HSE06 predicts that Na4La2(CO3)5 [#36] has a theoretical smallest direct gap of 6.67 eV, a volumetric mass density of 3.59 g/cm³ and a formation energy ΔE_cp relative to the most competing phases of -5 meV/atom.
r2SCAN+U gives TlMn3O6 [#12] a theoretical smallest direct gap of 0.91 eV.
HSE06 predicts that zinc titanium nitride [#156] has a theoretical smallest direct gap of 2.49 eV.
HSE06 predicts that MgVO3 [#63] has a theoretical smallest direct gap of 4.25 eV.
HSE06 gives BaSrP2Se6 [Pc] a theoretical smallest direct gap of 3.19 eV.
HSE06 predicts that GeTa2O6 [#31] has a theoretical smallest direct gap of 2.44 eV.
HSE06 predicts that BaCu2O4 [#69] has a theoretical smallest direct gap of 3.00 eV.
HSE06 predicts that K2NaSb [F-43m] has a theoretical smallest direct gap of 1.44 eV.
r2SCAN+U predicts that UVF6 [#225] has a theoretical smallest direct gap of 0.72 eV.
r2SCAN+U predicts that Rb7Ni2F11 [I4/mmm] has a theoretical smallest direct gap of 5.25 eV.
HSE06 gives RaAg2Hg2S4 [#125] a theoretical smallest direct gap of 2.52 eV.
r2SCAN predicts that ordered Cs0.5Na0.5AsO3 [#1] has a theoretical smallest direct gap of 4.21 eV.
HSE06 predicts that BaNiF6 [R-3] has a theoretical smallest direct gap of 4.34 eV.
HSE06 predicts that Mg4SnTe2 [#156] has a theoretical smallest direct gap of 1.21 eV.
HSE06 predicts that KSbB2O6 [#9] has a theoretical smallest direct gap of 5.29 eV, a volumetric mass density of 3.69 g/cm³ and a formation energy ΔE_cp relative to the most competing phases of -12 meV/atom.
r2SCAN+U predicts that V7O12 [#2] has a theoretical smallest direct gap of 0.54 eV.